First-principles data

PdSe2 (space group Pa-3), (100) surface, 9.3 Å film / DFT (PBE) / density of electronic states g(E) within roughly 0.2 eV on either side of the Fermi level: 0.408 states/eV per atom
TaVO5 (space group Pmn21), (100) surface, 5.6 Å film / DFT (PBE) / γ_surf: 0.5 J/m^2
sodium yttrium fluoride, (11-20) thin film, parent-cubic {110} orientation, thickness of about 8 Å, with replacement of the outermost yttrium by scandium / DFT-LDA / ionization potential: 8.5 eV
lacunar spinel GaNb4Se8, neutral Ga_i defect, 26-site supercell / DFT (PBEsol) / density of electronic states g(E) within roughly 0.4 eV on either side of the Fermi level: 0.401 states/eV per atom
ordered MgS0.2Se0.6Te0.2 (space group Imm2, orthorhombic), (100) surface, 6.4 Å thick film / SevenNet-l3i5+D3(BJ) (machine-learned potential) / γ_surf: 0.7 J/m^2
NbWMo2S8 (space group P3m1), Sb substituting for Mo (site 2 of 2), 1 in 6 / PBE+D3(BJ) / density of electronic states g(E) within roughly 0.4 eV on either side of the Fermi level: 0.269 states/eV per atom
Pt2SSe2Te (space group Pm), neutral H interstitial, 24-atom cell / PBE+D3(BJ) / density of electronic states g(E) within roughly 0.4 eV on either side of the Fermi level: 0.319 states/eV per atom
InGa2As3 (space group Imm2, orthorhombic) / PET-MAD-S 1.6 (machine-learned potential) / formation energy: -0.4 eV/atom
YSc2AlN4 (space group P2/m, monoclinic), neutral V_N defect (next to 1 Al, 3 Sc and 2 Y), 32-atom supercell, referenced to the pure elements / PET-MAD-S 1.6 (machine-learned potential) / defect formation enthalpy ΔHf: 4.1 eV
silver bismuth sulfide (space group R-3m, rhombohedral), (11-20) surface, 8.3 Å thick film / DFT (PBE) / electron affinity: 3.4 eV
Mg3H4O5 (space group P-3m1, trigonal), neutral V_H defect (site 1 of 2), 48-site supercell / PBE+D3 / cell spin magnetic moment: 1 μB / maximum spin magnetic moment on a single atom: 0.722 μB
InGaAlP3 (space group Cm, monoclinic) / DFT (r2SCAN) / lattice parameter along the a axis: 13.14 angstrom / lattice parameter b: 3.956 angstrom / c: 5.614 angstrom / calculated density: 3.832 g/cm^3 / mean distance to the closest neighbouring atom: 2.390 angstrom / lattice parameter β (conventional cell): 115.3 degrees